PBEsol run on Sc2ZrO (P63/mmc) finished: formation energy per atom = -1.55 eV per atom
Stillinger-Weber (force field) run on Cd3Hg2SSe4 (R3m) finished: cell volume per atom = 27.3 Å^3/atom
HSE06 run on Ca3Cd2 (P-3m1) finished: calculated band gap = 0.00 eV
MS-PBEl run on AlTa2Zr3 (Cmmm) finished: formation energy per atom = -0.03 eV per atom